[PBEsol on r2SCAN geometries] initially bare Si(100), with buckled dimers (p(2×2)), after adding 13.5 F per nm², one impact of a neutral 25 eV Ar atom, incident along the normal, aimed at a point 0.1 Å from the highest Si atom, on a line that passes 1.30 Å from F 0.8 Å above the top and 1.50 Å from F 0.6 Å above the top, slab at 0 K, at the moment of the greatest force on the projectile (remark: not checked against measurements; one trajectory, not a mean): potential energy referenced to the undisturbed surface and a distant projectile = 12.35 eV